PET-OMat-S (machine-learned potential) predicts that ordered Ge0.7Si0.3 [R3m, rhombohedral] (+0.8% isotropic strain within the (10-10) plane) has an elastic strain energy of 1.357 meV/atom and an average in-plane normal stress (+ tensile, − compressive) of 1.176 GPa.

GFN1-xTB (tight binding) predicts that InGa2P2As [Imm2, orthorhombic] (uniaxially strained by +1.2% along [100]) has an atomic volume of 23.9 Å3/atom.

PBE+D3(BJ) gives TiMoSe4 [P-6m2] an atomic volume of 20.3 Å3/atom.

WC predicts that Hf2WMo3N6 [P3m1, trigonal] (P = 4.5 GPa) has a DOS within ~0.4 eV of EF of 0.393 states/eV per atom.

SevenNet-0 (machine-learned potential) gives HfTaNbN3 [Imm2] an E_f of -1.24 eV/atom.

MACE-MPA-0 (machine-learned potential) gives GaInAl2O6 [P-3m1, trigonal] a G_Hill of 89.24 GPa, a Young's modulus (Voigt–Reuss–Hill average) of 231.1 GPa, an elastic stiffness c11 of 288.9 GPa, an elastic stiffness c12 of 158.5 GPa, an elastic stiffness c13 of 119.0 GPa and an elastic stiffness c33 of 318.4 GPa.

PBE predicts that PbAl2ZrO6 [Imm2, orthorhombic] has an electron effective mass of 1.12 m0.

r²SCAN predicts that CuGaC [F-43m, cubic] has a DOS within ~0.2 eV of EF of 0.022 states/eV per atom.

PW91 gives ordered Hf0.25Zr0.75O2 [P-4m2, tetragonal] an E_f of -3.49 eV/atom.

PBEsol predicts that LaTi2SbO6 [Cm, monoclinic] has a lattice constant a of 5.710 angstrom, a b of 5.476 angstrom, a cell parameter along the c axis of 7.909 angstrom, a density of 6.102 g cm⁻³, a ⟨dNN⟩ of 1.998 angstrom and a lattice angle β of the conventional cell of 95.48 degrees.

PBEsol gives TiTaO4 [P-4m2, tetragonal] (P = 4 GPa) a lattice constant a of 3.443 angstrom, a cell parameter along the c axis of 4.990 angstrom, a density of 8.219 g cm⁻³, a ⟨dNN⟩ of 1.975 angstrom and a Ti-site bond length averaged over the 4 nearest neighbours of 1.984 angstrom.

PBE predicts that Ba2AlVO6 [P4/mmm, tetragonal] has an atomic volume of 12.5 Å3/atom.

PBE gives Mn4N [Pm-3m, cubic] (-2.4% isotropic strain within the (111) plane) (remark: doubtful: it includes the strain energy of another functional's geometry) an elastic strain energy of 42.19 meV/atom.

LDA predicts that CoNiSi2 [Pmn2_1, orthorhombic] has a longest Co bond length in the first coordination shell of 2.691 angstrom.

LDA gives GeSb4Se4 [P-3m1, trigonal] (remark: doubtful) a G_Hill of 32.30 GPa, a Young's modulus (Voigt–Reuss–Hill average) of 79.87 GPa, an elastic stiffness c11 of 108.2 GPa, an elastic stiffness c12 of 28.45 GPa, an elastic stiffness c13 of 34.22 GPa and an elastic stiffness c33 of 59.63 GPa.

PBEsol gives Pt3PdGeSi3 [Pm] (-3.6% uniaxial strain along [010]) a DOS within ~0.2 eV of EF of 0.251 states/eV per atom, an elastic strain energy of 8.223 meV/atom and a uniaxial stress (+ tensile, − compressive) of -4.545 GPa.